* monoclinic Mg2ZnAsClI2 (space group Pm): r2SCAN highest zone-centre vibration of the computed cell 311.3 cm⁻¹
* Ca2MgCdO4 (space group Cmmm): r2SCAN highest zone-centre vibration of the computed cell 536.1 cm⁻¹, energy of mixing from Mg3CdO4 and Ca3CdO4 in the Cmmm structure 47.15 meV/atom
* Ca6Cu2AuBi3 (space group Immm): r2SCAN highest zone-centre vibration of the computed cell 191.3 cm⁻¹, energy of mixing from Ca2AuBi and Ca2CuBi in the Fm-3m structure -0.014 meV/atom
* monoclinic ordered SiSe0.5S1.5 (space group P21): HSE06+D3 highest zone-centre vibration of the computed cell 609.1 cm⁻¹, energy of mixing from SiS2 and SiSe2 in the P21/c structure 4.257 meV/atom